Computed values

1. NaInW2O8 (space group P2/c, No. 13): r²SCAN+U, scaled to measurement r2SCAN+U photon energy of the ²E_g → ⁴A_2g line of tetravalent manganese 1.82 eV
2. MgScAlO4 (space group P2/m), ion: Mn4+: r²SCAN+U, scaled to measurement r2SCAN+U photon energy of the ²E_g → ⁴A_2g line of tetravalent manganese 1.93 eV
3. normal spinel MgAl2O4: r²SCAN+U, scaled to measurement r2SCAN+U photon energy of the ²E_g → ⁴A_2g line of tetravalent manganese 1.86 eV
4. TiAs2O7 (space group C2, No. 5): r²SCAN+U, scaled to measurement r2SCAN+U photon energy of the ²E_g → ⁴A_2g line of tetravalent manganese 1.81 eV